Calculated properties

At the GGA-PBE level, NbZrCN [P4/mmm, tetragonal] shows a D(EF) of 0.347 states/eV per atom and an average vF of 7.986 10⁵ m/s.

According to r²SCAN+rVV10, TlInAsBr [Fmmm, orthorhombic] (+2% biaxial strain parallel to (100)) has a D(EF) of 0.114 states/eV per atom.

According to RPBE, Li2PdIn [F-43m] (+2% uniaxial strain along [111], other dimensions held) has a D(EF) of 0.399 states/eV per atom, an average vF of 8.492 10⁵ m/s, a total energy per atom referenced to zero strain of 2.402 meV atom⁻¹ and a uniaxial stress (tension positive) of 1.909 GPa.

At the GGA-PBEsol level, ordered Mo0.25W0.75 [Fm-3m, cubic] (remark: doubtful: the k-mesh, or the interpolation on it, may be too coarse) shows a D(EF) of 0.525 states/eV per atom and an average vF of 5.118 10⁵ m/s.

At the GGA-PBE level, YAl2Si2 [P-3m1, trigonal] (P = 2 GPa) shows a D(EF) of 0.322 states/eV per atom.

At the GGA-PBEsol level, Fe4Co4CN [P4/mmm, tetragonal] shows a D(EF) of 1.115 states/eV per atom and a spin polarization near the Fermi level of -27.30 %.

At the r²SCAN level, CoNi3Ge4 [R3] shows a D(EF) of 0.512 states/eV per atom.

At the GGA-PBEsol level, VWSb2 [P-3m1, trigonal] shows a D(EF) of 0.972 states/eV per atom, an average vF of 2.611 10⁵ m/s, a spin polarization near the Fermi level of -39.78 % and a maximum local spin moment of 1.512 Bohr magnetons.

According to GGA-PBE, Mo2IrCu [Pmm2] has a D(EF) of 0.695 states/eV per atom and an average vF of 3.978 10⁵ m/s.

At the LDA+SOC level, TiMoS4 [P-6m2, hexagonal] (P = 6 GPa) shows a D(EF) of 0.317 states/eV per atom.

According to GGA-PBEsol, PdAg [P-6m2, hexagonal] (same cell size and shape as AuAg) has a D(EF) of 0.518 states/eV per atom and an average vF of 6.136 10⁵ m/s.

According to AM05, Si4Ge3C [P-43m, cubic] has a D(EF) of 0.046 states/eV per atom.

According to r²SCAN+SOC, Zn2PI [P-6m2] has a D(EF) of 0.161 states/eV per atom and an average vF of 4.876 10⁵ m/s.

At the r²SCAN+rVV10 level, TiTaGe2 [Amm2, orthorhombic] shows a D(EF) of 0.390 states/eV per atom and an average vF of 7.063 10⁵ m/s.

According to GGA-PBEsol, TaGeSi [I4mm, tetragonal] (uniaxially strained by +2% along [110]) has a D(EF) of 0.281 states/eV per atom, an average vF of 7.725 10⁵ m/s, a total energy per atom referenced to zero strain of 7.002 meV atom⁻¹ and a uniaxial stress (tension positive) of 7.184 GPa.

At the r²SCAN level, Sr2HfNbO6 [P4/mmm] (on the lattice of Ba2HfNbO6) shows a D(EF) of 0.275 states/eV per atom.

At the GGA-PBE level, VMn2Sn [Ama2, orthorhombic] (remark: doubtful) shows a D(EF) of 0.755 states/eV per atom, a spin polarization near the Fermi level of 0.42 % and a maximum local spin moment of 2.156 Bohr magnetons.

According to GGA-PBE, ordered NiGe0.5Si0.5 [Pmc2_1, orthorhombic] has a D(EF) of 0.283 states/eV per atom.

According to GGA-PBE, Pt2IrNiSi4 [Pm, monoclinic] has a D(EF) of 0.245 states/eV per atom.

At the RPBE level, molybdenum mononitride (MoN) [P6_3/mmc, hexagonal] shows a D(EF) of 0.364 states/eV per atom.

According to vdW-DF-cx, WMn [Cmmm, orthorhombic] (under +2.25% shear between [100] and [001]) has a D(EF) of 0.842 states/eV per atom, an average vF of 4.493 10⁵ m/s, a spin polarization near the Fermi level of 40.49 %, a maximum local spin moment of 1.413 Bohr magnetons, a total energy per atom referenced to zero strain of 2.780 meV atom⁻¹ and a σ_shear of 2.917 GPa.

According to PBE+D3(BJ), VPtS4 [P2/m, monoclinic] has a D(EF) of 0.413 states/eV per atom, a spin polarization near the Fermi level of 79.70 % and a maximum local spin moment of 1.118 Bohr magnetons.

At the GGA-PBE level, L12 Pt3In [Pm-3m] (-1.6% biaxial strain in the (111) plane) shows a D(EF) of 0.823 states/eV per atom, an average vF of 3.791 10⁵ m/s, a total energy per atom referenced to zero strain of 9.365 meV atom⁻¹ and a mean in-plane stress σ∥ (positive = tensile) of -5.823 GPa.

According to GGA-PBEsol, awaruite (FeNi3) has a D(EF) of 0.765 states/eV per atom, an average vF of 2.818 10⁵ m/s, a spin polarization near the Fermi level of -59.36 % and a maximum local spin moment of 2.828 Bohr magnetons. In the lab, FeNi3 (Pm-3m) shows an ordered moment of 2.99 μB (Cu3Au type, for Fe, ordered state).

According to WC, vanadium(IV) carbide (VC) [P6_3/mmc, hexagonal] (starting prototype: wurtzite) has a D(EF) of 0.681 states/eV per atom and an average vF of 3.678 10⁵ m/s.

According to GGA-PBE, Si2CGe [R3m] (-3% uniaxial strain along [0001]) has a D(EF) of 0.194 states/eV per atom, an average vF of 6.377 10⁵ m/s, a total energy per atom referenced to zero strain of 7.920 meV atom⁻¹ and a uniaxial stress (tension positive) of -5.811 GPa.

According to GGA-PBE, CuZnAlBi2 [Pmmm, orthorhombic] has a D(EF) of 0.457 states/eV per atom.

According to GGA-PBE, La2NiZnS6 [R-3, rhombohedral] has a D(EF) of 0.408 states/eV per atom.

According to r²SCAN, Ni2AgSn [Fm-3m, cubic] (+2.4% biaxial strain parallel to (111)) has a D(EF) of 0.553 states/eV per atom, an average vF of 6.401 10⁵ m/s, a total energy per atom referenced to zero strain of 13.46 meV atom⁻¹ and a mean in-plane stress σ∥ (positive = tensile) of 6.024 GPa.

According to PBE+D3(BJ), ordered AgGaS0.5Se1.5 [P3m1, trigonal] (same cell size and shape as In2Ga2SSe3) (remark: doubtful) has a D(EF) of 0.750 states/eV per atom.

According to DFT-LDA, HfTaC2 [R-3m, rhombohedral] (same cell size and shape as TiTaC2) has a D(EF) of 0.259 states/eV per atom and an average vF of 8.384 10⁵ m/s.

At the DFT-LDA level, Tl2SbBi [P4/mmm, tetragonal] (P = 6 GPa) (remark: doubtful) shows a D(EF) of 0.447 states/eV per atom and an average vF of 7.110 10⁵ m/s.